At the r2SCAN level, FeRhIrGa (#216) shows a mean Bader atomic volume of iron of 9.6 Å3, a mean Bader atomic volume of rhodium of 15.7 Å3, a mean Bader atomic volume of iridium of 18.6 Å3 and a mean Bader atomic volume of gallium of 10.4 Å3.

According to r2SCAN+rVV10, Pb2AcAgS4 (Cmcm) has a mean Bader atomic volume of silver of 19.7 Å3, a mean Bader atomic volume of lead of 23.8 Å3, a mean Bader atomic volume of actinium of 25.1 Å3 and a mean Bader atomic volume of sulfur of 28.1 Å3.

According to r2SCAN, Pd5PtAg6 (#71) has a mean Bader atomic volume of palladium of 16.3 Å3, a mean Bader atomic volume of platinum of 18.5 Å3 and a mean Bader atomic volume of silver of 15.4 Å3.

At the r2SCAN level, La3AlC (#221) shows a mean Bader atomic volume of lanthanum of 26.0 Å3, a mean Bader atomic volume of aluminum of 46.3 Å3 and a mean Bader atomic volume of carbon of 17.9 Å3.

According to r2SCAN, Ca2Mg2CuP3 (#194) has a mean Bader atomic volume of calcium of 13.6 Å3, a mean Bader atomic volume of magnesium of 6.2 Å3, a mean Bader atomic volume of copper of 16.5 Å3 and a mean Bader atomic volume of phosphorus of 35.2 Å3.

At the r2SCAN level, SrPdAl11 (#12) shows a mean Bader atomic volume of strontium of 18.2 Å3, a mean Bader atomic volume of palladium of 27.7 Å3 and a mean Bader atomic volume of aluminum of 16.7 Å3.

According to r2SCAN, Ru2GaAl (Fm-3m) has a mean Bader atomic volume of ruthenium of 18.8 Å3, a mean Bader atomic volume of gallium of 10.8 Å3 and a mean Bader atomic volume of aluminum of 5.0 Å3.

According to r2SCAN, KAmHP3O10 (#2) has a mean Bader atomic volume of potassium of 21.0 Å3, a mean Bader atomic volume of americium of 17.1 Å3, a mean Bader atomic volume of hydrogen of 1.4 Å3, a mean Bader atomic volume of phosphorus of 2.9 Å3 and a mean Bader atomic volume of oxygen of 16.4 Å3.

At the r2SCAN+rVV10 level, Sc2At3 (#12) shows a mean Bader atomic volume of scandium of 18.1 Å3 and a mean Bader atomic volume of astatine of 49.0 Å3.

According to r2SCAN, KBaOsO4 (#107) has a mean Bader atomic volume of potassium of 17.1 Å3, a mean Bader atomic volume of barium of 23.1 Å3, a mean Bader atomic volume of osmium of 10.6 Å3 and a mean Bader atomic volume of oxygen of 13.1 Å3.

At the r2SCAN level, Sr2ScGaO5 (#36) shows a mean Bader atomic volume of strontium of 16.0 Å3, a mean Bader atomic volume of scandium of 8.6 Å3, a mean Bader atomic volume of gallium of 8.6 Å3 and a mean Bader atomic volume of oxygen of 14.7 Å3.

According to r2SCAN, Hf8Bi (#139) has a mean Bader atomic volume of hafnium of 21.4 Å3 and a mean Bader atomic volume of bismuth of 31.7 Å3.